Computed values

- asymmetric Σ9 (552)/(-1-12) grain boundary in FCC Al with tilt axis [1-10]: LAK + Landauer transport (remark: the same calculation in r2SCAN missed its lab check) area-normalized resistance 0.425 fΩ m², mean electron reflection probability for incidence from the (552) grain 35.9 %, mean electron reflection probability for incidence from the (-1-12) grain 37.7 %, G/A (Landauer) 0.8650 ×10¹⁵ S/m²
- Σ9 (111)/(-1-15)[1-10] asymmetric tilt grain boundary in bcc Mo: PBEsol + Landauer transport (remark: the same calculation in r2SCAN missed its lab check) area-normalized resistance 1.04 fΩ m², mean electron reflection probability for incidence from the (111) grain 56.5 %, mean electron reflection probability for incidence from the (-1-15) grain 57.1 %, G/A (Landauer) 0.5452 ×10¹⁵ S/m²
- Σ11 (995)/(-3 -3 13)[1-10] asymmetric tilt grain boundary in fcc Cu: r²SCAN + Landauer transport (remark: this method missed its lab check; may depend on the cell's size; the boundary changed form in its last relaxation) area-normalized resistance 0.156 fΩ m², electron reflection coefficient R (mean) 15.0 %, G/A (Landauer) 0.9631 ×10¹⁵ S/m²
- Σ9 (221)[1-10] symmetric tilt grain boundary in fluorite CoSi2: LAK + Landauer transport (remark: the same calculation in r2SCAN missed its lab check on pure metals' clean boundaries) area-normalized resistance 2.05 fΩ m², electron reflection coefficient R (mean) 62.3 %, G/A (Landauer) 0.3038 ×10¹⁵ S/m²
- the Σ41 (338)[1-10] symmetric tilt grain boundary in bcc W: r²SCAN + Landauer transport (remark: this method missed its lab check; may not be converged) area-normalized resistance 1.20 fΩ m², electron reflection coefficient R (mean) 50.6 %, G/A (Landauer) 0.4216 ×10¹⁵ S/m²
- asymmetric 52.2° grain boundary (3 -4 0)/(2 -11 10) (Σ75) in fcc Ir: PBEsol + Landauer transport (remark: the same calculation in r2SCAN missed its lab check) area-normalized resistance 0.572 fΩ m², mean electron reflection probability for incidence from the (3 -4 0) grain 54.3 %, mean electron reflection probability for incidence from the (2 -11 10) grain 53.6 %, G/A (Landauer) 0.9420 ×10¹⁵ S/m²
- the Σ9 (114)[1-10] symmetric tilt grain boundary in CsCl-type RuAl: LAK + Landauer transport (remark: the same calculation in r2SCAN missed its lab check on pure metals' clean boundaries) area-normalized resistance 0.843 fΩ m², electron reflection coefficient R (mean) 52.4 %, G/A (Landauer) 0.6219 ×10¹⁵ S/m²
- TiSi2 (C54) (121) twin boundary, axis convention a < b < c: r²SCAN + Landauer transport (remark: this method missed its lab check on pure metals' clean boundaries) area-normalized resistance 2.12 fΩ m², electron reflection coefficient R (mean) 57.3 %, G/A (Landauer) 0.2702 ×10¹⁵ S/m²
- Σ53 (950)[001] symmetric tilt grain boundary in bcc Ta: PBEsol+SOC + Landauer transport (remark: the same calculation in r2SCAN missed its lab check; may depend on the cell's size) area-normalized resistance 0.655 fΩ m², electron reflection coefficient R (mean) 53.8 %, G/A (Landauer) 0.8213 ×10¹⁵ S/m²
- Σ21 (541)[-111] symmetric tilt grain boundary in CsCl-type NiAl: PBEsol + Landauer transport (remark: the same calculation in r2SCAN missed its lab check on pure metals' clean boundaries) area-normalized resistance 0.610 fΩ m², electron reflection coefficient R (mean) 38.9 %, G/A (Landauer) 0.6377 ×10¹⁵ S/m²
- the Σ3 (112)[1-10] symmetric tilt grain boundary in fcc Au: r²SCAN + Landauer transport (remark: this method missed its lab check) area-normalized resistance 0.195 fΩ m², electron reflection coefficient R (mean) 14.5 %, G/A (Landauer) 0.7405 ×10¹⁵ S/m²
- a fault with a vector of about [0 -0.15 0.33], which began as the W-rich antiphase boundary on (0 0 1) with displacement vector 1/3[0 0 1] in C11b WSi2: PBEsol + Landauer transport (remark: the same calculation in r2SCAN missed its lab check on pure metals' clean boundaries; it slid to another displacement vector as it relaxed; sensitive to the cell, as the crystal has few channels) area-normalized resistance 7.59 fΩ m², electron reflection coefficient R (mean) 53.2 %, G/A (Landauer) 0.07018 ×10¹⁵ S/m²
- Mo substituting for Si at the asymmetric 60° grain boundary (-9 3 4)/(-5 -1 20) in C11b MoSi2, antisites at 6.63 at./nm² in the lowest-energy distribution found: PBEsol + Landauer transport (remark: the same calculation in r2SCAN missed its lab check on pure metals' clean boundaries; a lower structure may exist; sensitive to the cell, as the crystal has few channels) area-normalized resistance 29.9 fΩ m², mean electron reflection probability for incidence from the (-9 3 4) grain 79.0 %, mean electron reflection probability for incidence from the (-5 -1 20) grain 82.8 %, G/A (Landauer) 0.02709 ×10¹⁵ S/m²
- bcc Mo(110) / MnP-type PtSi(010) junction, listed bottom to top, common cell with 14:3 surface unit cells, peak strain 2.1%, successive crystals' close-packed directions rotated 6°: LAK + Landauer transport (remark: the same calculation in r2SCAN missed its lab check on sharp joins of pure metals; an idealized interface) area-normalized resistance 2.52 fΩ m², mean reflection coefficient for electrons arriving from the bottom Mo layer 78.1 %, mean electron reflection probability for incidence from the upper PtSi 42.7 %, G/A (Landauer) 0.2402 ×10¹⁵ S/m²
- (22-41)[1-100] symmetrical tilt boundary in hexagonal close-packed rhenium: PBEsol+SOC + Landauer transport (remark: the same calculation in r2SCAN missed its lab check; a lower structure may exist) area-normalized resistance 1.09 fΩ m², electron reflection coefficient R (mean) 51.1 %, G/A (Landauer) 0.4680 ×10¹⁵ S/m²
- C54 TiSi2(001) / Si-terminated fluorite NiSi2(111) junction, stack given bottom-up, 7 surface cells matched to 12, strains of up to 2.5%, close-packed rows twisted 18° from one crystal to the next, shortest axis a, longest axis c: LAK + Landauer transport (remark: the same calculation in r2SCAN missed its lab check on sharp joins of pure metals; an idealized interface) area-normalized resistance 2.91 fΩ m², average interface reflection coefficient for electrons coming from the TiSi2 below 58.3 %, mean electron reflection probability for incidence from the upper NiSi2 65.5 %, G/A (Landauer) 0.2127 ×10¹⁵ S/m²